Computed values

compound; symmetry; functional; result
triclinic Fe3Cr2V(PO4)6; P1; r2SCAN+U; "average Fe Bader charge 2.04 e; average Cr Bader charge 2.00 e; average V Bader charge 2.07 e; average P Bader charge 3.90 e; average O Bader charge -1.48 e"
BaHfS3; Pnma; r2SCAN shifted to the HSE06 gap; "refractive index along the a axis at 589 nm 2.64; RI at 589 nm (along b) 2.86; refractive index nc at 589 nm 2.67"
orthorhombic LaAuZn; Pnma; DFT (r2SCAN); "reflectance at 450 nm 50 %; reflectance at 550 nm 59 %; reflectance at 633 nm 65 %; reflectance at 650 nm 66 %"
hexagonal Ba2CuZn2P3; P63/mmc; DFT (r2SCAN); splitting of the top two valence bands 0.00 eV
monoclinic Bi2FeGaO6; P21/c; r2SCAN+U; "Bi 6s orbital occupancy per atom 1.8; VBM-referenced center of mass of the occupied Bi 6s partial DOS -8.45 eV; Bi 6p orbital occupancy per atom 1.3; VBM-referenced center of mass of the occupied Bi 6p partial DOS -4.01 eV; Fe 3d orbital occupancy per atom 5.7; VBM-referenced center of mass of the occupied Fe 3d partial DOS -6.06 eV"
ZrCo2Ga3; Cmcm; DFT (r2SCAN); "average Zr Bader charge 1.47 e; average Co Bader charge -0.61 e; average Ga Bader charge -0.09 e"
monoclinic NH4B3O5; C2/c; DFT (r2SCAN); "EFG tensor eigenvalue Vzz for N 0.97 ×10²¹ V/m²; EFG asymmetry parameter η at the N site 0.63; N NQCC (absolute value) 0.478 MHz; frequency of the uppermost N NQR line 0.434 MHz"
RbNa2SbO4; I-42m; DFT (r2SCAN); "E above hull 48 meV atom⁻¹; atomization energy per atom 3.84 eV/atom; density 3.88 g cm⁻³; formation energy E_f calculated with spin–orbit coupling (SOC) -1.733 eV/atom"